At the DFT-HSE06 level, Rb<sub>2</sub>AuRhF<sub>6</sub> (space group Fm-3m) shows a m<sub>e</sub>* of 0.64 m₀.
At the LAK level, SrRu<sub>2</sub>Se<sub>6</sub> (space group P-31m) shows a cell volume per atom of 23.8 Å3/atom.